DFT results

Within LDA, the neutral point defect V_{Zn} (site 1 of 5) in Zn5Cd2S7 (R3m, No. 160) (42-atom supercell, referenced to the pure elements) (remark: doubtful: it includes the strain energy of another functional's geometry) is found to have a defect formation energy of 4.20 eV. The neutral point defect Pb_{Te} (next to 3 Pb and 3 Sn) in SnCdPb2Te4 (R3m, No. 160) (32-atom supercell, referenced to the pure elements) was studied in PBEsol, where its defect formation energy equals 1.62 eV. The neutral point defect H_{i} in Al4PtIr3 (P4/mmm, No. 123) (32-atom supercell, referenced to the pure elements) was studied in optB88-vdW (remark: doubtful: it includes the strain energy of another functional's geometry), where its defect formation energy equals 1.55 eV. The neutral point defect Al_{Ag} (next to 6 Ag, 1 Al and 7 Mg) in AlAg4Mg3 (R-3m, No. 166) (32-atom supercell, referenced to the pure elements) was studied in r²SCAN, where its defect formation energy equals 0.70 eV. Within PET-MAD-S 1.6 (machine-learned potential), the neutral point defect Ta_{Nb} in ordered Ta1.6Nb0.4C (P-1, No. 2) (30-atom supercell, referenced to the pure elements) is found to have a defect formation energy of -0.15 eV. Within r2SCAN+rVV10, a neutral Co vacancy (4-fold site) in MgCo6SbAs3 (P-6m2) (33-atom cell, from the pure elements) (remark: doubtful: it includes the strain energy of another functional's geometry) is found to have a defect formation energy of -0.05 eV. The neutral point defect V_{Sn} (next to 3 Mg and 6 Yb) in SnMgYb (P31m, No. 157) (27-atom supercell, referenced to the pure elements) was studied in PBEsol, where its defect formation energy equals 2.91 eV. Within LDA, the neutral point defect Nb_{i} in ordered Ta0.5Nb0.5C (P31m, No. 157) (36-atom supercell, referenced to the pure elements) (remark: doubtful: it includes the strain energy of another functional's geometry) is found to have a defect formation energy of -0.28 eV.